## Hg3SSe2 (No. 156), uniaxially strained by -2.4% along [11-20], zero transverse strain
PET-MAD-S 1.6 (machine-learned potential) results
min. optical phonon freq. at Γ (imag. as negative): 14.97 1/cm

## ScGaCO (No. 166), at the lattice parameters of ScAlCO
MACE-MPA-0 (machine-learned potential) results
min. optical phonon freq. at Γ (imag. as negative): 92.86 1/cm

## LaAu2Zn2 (No. 139)
PBEsol results
min. optical phonon freq. at Γ (imag. as negative): 56.97 1/cm

## ordered HgSe0.25Te0.75 (No. 156), at the lattice parameters of Hg4STe3
PBEsol results
min. optical phonon freq. at Γ (imag. as negative): 14.58 1/cm

## Sn3Si6C (No. 44), +2% equibiaxial strain in (001)
r2SCAN results
min. optical phonon freq. at Γ (imag. as negative): -120.1 1/cm

## Hf2ZrGa3Al6 (Fmmm)
HSE06 results
min. optical phonon freq. at Γ (imag. as negative): 74.31 1/cm

## Tl2SeSO5 (P1), on the lattice of Cs2SeSO5
r2SCAN results
min. optical phonon freq. at Γ (imag. as negative): 18.59 1/cm

## Na2Ag2TiS4 (No. 21)
HSE06 results
min. optical phonon freq. at Γ (imag. as negative): -56.10 1/cm